InP (F-43m) with Sn on 3.7% of the In sites (7.3×10²⁰ cm⁻³), periodic array of neutral dopants, at the undoped r2SCAN+rVV10 lattice, no spin-orbit coupling
functional: HSE06 on r²SCAN geometries
remark: this method missed its lab check; the sampled k-points may miss some valleys
shift of the absorption edge to higher energy in the dopant-free host with the same number of extra electrons in jellium: 1.085 eV
electron optical effective mass (undoped host, same electron concentration, jellium background): 0.271 m_e
unscreened plasma energy ħω_p of the undoped host at the same electron density in jellium: 1.92 eV

InGaZnO4 (R3m) with Si on 25% of the Ga sites (3.1×10²¹ cm⁻³), crystal with Ga and Zn in separate layers, periodic array of neutral dopants, at the undoped r2SCAN lattice, no spin-orbit coupling
functional: LAK on r²SCAN geometries
remark: the same calculation in HSE06 missed its lab check
Burstein–Moss shift of the undoped host at the same electron concentration in the rigid-band approximation: 1.960 eV
electron effective mass from the plasma frequency (undoped host, rigid bands, same n): 0.646 m_e
unscreened plasma energy of the undoped host in the rigid-band approximation at the same electron concentration: 2.56 eV

GaN (P63mc) with Be on 2.78% of the Ga sites (1.2×10²¹ cm⁻³), periodic array of neutral dopants, at the undoped r2SCAN lattice, no spin-orbit coupling
functional: r2SCAN
remark: the same calculation in HSE06 missed its lab check
increase in the optical gap ΔE<sub>g</sub>,opt (undoped host, rigid bands, equal hole density): 0.284 eV
rigid-band optical mass of the undoped host at the same hole density: 1.45 m_e
unscreened free-carrier plasma energy from rigid emptying of the undoped host's valence bands to the same hole concentration: 1.08 eV

heavily germanium-doped InP (F-43m, 1.2×10²¹ dopant atoms/cm³ on 6.25% of the phosphorus sites), neutral dopant repeated periodically, cell clamped at the dopant-free r2SCAN+rVV10 lattice, SO coupling ignored
functional: LAK on r²SCAN geometries
remark: the same calculation in HSE06 missed its lab check
absorption-edge blueshift: 0.223 eV

cadmium-doped InP (F-43m) with a dopant concentration of 6.1×10²⁰ atoms/cm³ (3.12% of the indium replaced), neutral dopant repeated periodically, cell clamped at the dopant-free r2SCAN+rVV10 lattice, SO coupling ignored
functional: TASK on r²SCAN geometries
remark: the same calculation in HSE06 missed its lab check
increase in the optical gap ΔE<sub>g</sub>,opt (undoped host, rigid bands, equal hole density): 0.329 eV
rigid-band optical mass of the undoped host at the same hole density: 0.497 m_e
unscreened free-carrier plasma energy from rigid emptying of the undoped host's valence bands to the same hole concentration: 1.30 eV

heavily magnesium-doped InAs (F-43m, 1.1×10²¹ dopant atoms/cm³ on 6.25% of the indium sites), neutral dopant repeated periodically, cell clamped at the dopant-free r2SCAN+rVV10 lattice, SO coupling ignored
functional: r2SCAN
remark: the same calculation in HSE06 missed its lab check
absorption-edge blueshift: 0.697 eV
hole optical mass: 0.528 m_e
bare free-carrier plasmon energy: 1.70 eV

ZnO (P63mc) with Sc on 2.78% of the Zn sites (1.2×10²¹ cm⁻³), periodic array of neutral dopants, at the undoped r2SCAN lattice, no spin-orbit coupling
functional: LAK on r²SCAN geometries
remark: the same calculation in HSE06 missed its lab check
Burstein–Moss shift of the undoped host at the same electron concentration in the rigid-band approximation: 1.319 eV
electron effective mass from the plasma frequency (undoped host, rigid bands, same n): 0.469 m_e
unscreened plasma energy of the undoped host in the rigid-band approximation at the same electron concentration: 1.86 eV

diamond-structure Ge (Fd-3m) in which Bi replaces 1.85% of the atoms (N_Bi = 8.1×10²⁰ cm⁻³), periodic arrangement of neutral dopant atoms, undoped bulk r2SCAN cell dimensions, without spin-orbit coupling, E<sub>CBM</sub> evaluated at L
functional: HSE06 on r²SCAN geometries
remark: this method missed its lab check
Burstein–Moss shift of the undoped host at the same electron concentration in the rigid-band approximation: 0.502 eV
electron effective mass from the plasma frequency (undoped host, rigid bands, same n): 0.176 m_e
unscreened plasma energy of the undoped host in the rigid-band approximation at the same electron concentration: 2.52 eV

Ia-3 In<sub>2</sub>O<sub>3</sub> containing 1.9×10²¹ Cl atoms/cm³ in place of 4.17% of the O atoms, regularly spaced neutral dopants, constrained to the pristine r2SCAN cell, no SO coupling
functional: TASK on r²SCAN geometries
remark: the same calculation in HSE06 missed its lab check
Burstein–Moss shift of the undoped host at the same electron concentration in the rigid-band approximation: 1.623 eV
electron effective mass from the plasma frequency (undoped host, rigid bands, same n): 0.461 m_e
unscreened plasma energy of the undoped host in the rigid-band approximation at the same electron concentration: 2.39 eV

tellurium-doped GaAs (F-43m) with a dopant concentration of 3.4×10²⁰ atoms/cm³ (1.56% of the arsenic replaced), regularly spaced neutral dopants, constrained to the pristine r2SCAN cell, no SO coupling
functional: TASK on r²SCAN geometries
remark: the same calculation in HSE06 missed its lab check
Burstein–Moss shift of the undoped host at the same electron concentration in the rigid-band approximation: 0.592 eV
electron effective mass from the plasma frequency (undoped host, rigid bands, same n): 0.189 m_e
unscreened plasma energy of the undoped host in the rigid-band approximation at the same electron concentration: 1.58 eV

beryllium-doped GaAs (F-43m) with a dopant concentration of 6.9×10²⁰ atoms/cm³ (3.12% of the gallium replaced), regularly spaced neutral dopants, constrained to the pristine r2SCAN cell, no SO coupling
functional: r2SCAN
remark: the same calculation in HSE06 missed its lab check
increase in the optical gap ΔE<sub>g</sub>,opt (undoped host, rigid bands, equal hole density): 0.417 eV
rigid-band optical mass of the undoped host at the same hole density: 0.409 m_e
unscreened free-carrier plasma energy from rigid emptying of the undoped host's valence bands to the same hole concentration: 1.52 eV

InAs (F-43m) with Ge on 3.12% of the In sites (5.6×10²⁰ cm⁻³), periodic array of neutral dopants, at the undoped r2SCAN+rVV10 lattice, no spin-orbit coupling
functional: LAK on r²SCAN geometries
remark: the same calculation in HSE06 missed its lab check
Burstein–Moss shift of the undoped host at the same electron concentration in the rigid-band approximation: 1.291 eV
electron effective mass from the plasma frequency (undoped host, rigid bands, same n): 0.251 m_e
unscreened plasma energy of the undoped host in the rigid-band approximation at the same electron concentration: 1.75 eV

ZnO in the P63mc structure containing 5.9×10²⁰ germanium impurities per cubic centimeter on 1.39% of the zinc lattice positions, regularly spaced neutral dopants, constrained to the pristine r2SCAN cell, no SO coupling
functional: LAK on r²SCAN geometries
remark: the same calculation in HSE06 missed its lab check
Burstein–Moss shift of the undoped host at the same electron concentration in the rigid-band approximation: 1.319 eV
electron effective mass from the plasma frequency (undoped host, rigid bands, same n): 0.469 m_e
unscreened plasma energy of the undoped host in the rigid-band approximation at the same electron concentration: 1.86 eV

GaAs (F-43m) with Si on 1.56% of the As sites (3.4×10²⁰ cm⁻³), periodic array of neutral dopants, at the undoped r2SCAN lattice, no spin-orbit coupling
functional: LAK on r²SCAN geometries
remark: the same calculation in HSE06 missed its lab check
absorption-edge blueshift: 0.249 eV
hole optical mass: 0.420 m_e
bare free-carrier plasmon energy: 1.06 eV

diamond-structure Ge (Fd-3m) in which B replaces 1.85% of the atoms (N_B = 8.1×10²⁰ cm⁻³), periodic arrangement of neutral dopant atoms, undoped bulk r2SCAN cell dimensions, without spin-orbit coupling, E<sub>CBM</sub> evaluated at L
functional: r2SCAN
remark: the same calculation in HSE06 missed its lab check
upward shift of the absorption onset energy (pristine host, same hole density, uniform neutralising background): 0.685 eV
optical effective mass of the undoped host with the same number of holes in a jellium background: 0.294 m_e
unscreened plasma energy of the undoped host at the same hole concentration with a jellium background: 1.95 eV

diamond-structure Ge (Fd-3m) in which Al replaces 1.85% of the atoms (N_Al = 8.1×10²⁰ cm⁻³), periodic arrangement of neutral dopant atoms, undoped bulk r2SCAN cell dimensions, without spin-orbit coupling, E<sub>CBM</sub> evaluated at L
functional: HSE06 on r²SCAN geometries
remark: this method missed its lab check
increase in the optical gap ΔE<sub>g</sub>,opt (undoped host, rigid bands, equal hole density): 0.669 eV
rigid-band optical mass of the undoped host at the same hole density: 0.296 m_e
unscreened free-carrier plasma energy from rigid emptying of the undoped host's valence bands to the same hole concentration: 1.94 eV

germanium-doped R3m InGaZnO<sub>4</sub> with a dopant concentration of 1.4×10²¹ cm⁻³ (11.1% of the gallium sites), crystal with separate Ga and Zn layers, neutral dopants in a periodic supercell, undoped r2SCAN lattice parameters, without SOC
functional: r2SCAN
remark: the same calculation in HSE06 missed its lab check
Burstein–Moss shift of the undoped host at the same electron concentration in the rigid-band approximation: 1.350 eV
electron effective mass from the plasma frequency (undoped host, rigid bands, same n): 0.467 m_e
unscreened plasma energy of the undoped host in the rigid-band approximation at the same electron concentration: 2.01 eV

silicon-doped InP (F-43m) with a dopant concentration of 3.1×10²⁰ atoms/cm³ (1.56% of the phosphorus replaced), neutral dopant repeated periodically, cell clamped at the dopant-free r2SCAN+rVV10 lattice, SO coupling ignored
functional: r2SCAN
remark: the same calculation in HSE06 missed its lab check
absorption-edge blueshift: 0.141 eV
hole optical mass: 0.550 m_e
bare free-carrier plasmon energy: 0.877 eV

GaAs (F-43m) with Zn on 6.25% of the Ga sites (1.4×10²¹ cm⁻³), periodic array of neutral dopants, at the undoped r2SCAN lattice, no spin-orbit coupling
functional: HSE06 on r²SCAN geometries
remark: this method missed its lab check
absorption-edge blueshift: 0.618 eV
hole optical mass: 0.428 m_e
bare free-carrier plasmon energy: 2.10 eV

sulfur-doped InAs (F-43m) with a dopant concentration of 6.6×10²⁰ atoms/cm³ (3.7% of the arsenic replaced), neutral dopant repeated periodically, cell clamped at the dopant-free r2SCAN+rVV10 lattice, SO coupling ignored
functional: HSE06 on r²SCAN geometries
remark: this method missed its lab check
Burstein–Moss shift of the undoped host at the same electron concentration in the rigid-band approximation: 1.514 eV
electron effective mass from the plasma frequency (undoped host, rigid bands, same n): 0.233 m_e
unscreened plasma energy of the undoped host in the rigid-band approximation at the same electron concentration: 1.97 eV

germanium-doped InAs (F-43m) with a dopant concentration of 6.6×10²⁰ atoms/cm³ (3.7% of the arsenic replaced), neutral dopant repeated periodically, cell clamped at the dopant-free r2SCAN+rVV10 lattice, SO coupling ignored
functional: HSE06 on r²SCAN geometries
remark: this method missed its lab check
absorption-edge blueshift: 0.322 eV
hole optical mass: 0.453 m_e
bare free-carrier plasmon energy: 1.42 eV

P42/mnm phase of SnO<sub>2</sub> containing 1.7×10²¹ tantalum atoms per cm³ in place of 6.25% of its tin atoms, regularly spaced neutral dopants, constrained to the pristine r2SCAN cell, no SO coupling
functional: LAK on r²SCAN geometries
remark: the same calculation in HSE06 missed its lab check; dopant states pin the Fermi level, so the carrier count is an estimate
Burstein–Moss shift of the undoped host at the same electron concentration in the rigid-band approximation: 1.557 eV
electron effective mass from the plasma frequency (undoped host, rigid bands, same n): 0.423 m_e
unscreened plasma energy of the undoped host in the rigid-band approximation at the same electron concentration: 2.08 eV

tin-doped InAs (F-43m) with a dopant concentration of 5.6×10²⁰ atoms/cm³ (3.12% of the indium replaced), neutral dopant repeated periodically, cell clamped at the dopant-free r2SCAN+rVV10 lattice, SO coupling ignored
functional: HSE06 on r²SCAN geometries
remark: this method missed its lab check
Burstein–Moss shift of the undoped host at the same electron concentration in the rigid-band approximation: 1.467 eV
electron effective mass from the plasma frequency (undoped host, rigid bands, same n): 0.230 m_e
unscreened plasma energy of the undoped host in the rigid-band approximation at the same electron concentration: 1.83 eV

GaN in the P63mc structure containing 6.1×10²⁰ tin impurities per cubic centimeter on 1.39% of the gallium lattice positions, regularly spaced neutral dopants, constrained to the pristine r2SCAN cell, no SO coupling
functional: TASK on r²SCAN geometries
remark: the same calculation in HSE06 missed its lab check
Burstein–Moss shift of the undoped host at the same electron concentration in the rigid-band approximation: 1.070 eV
electron effective mass from the plasma frequency (undoped host, rigid bands, same n): 0.363 m_e
unscreened plasma energy of the undoped host in the rigid-band approximation at the same electron concentration: 1.52 eV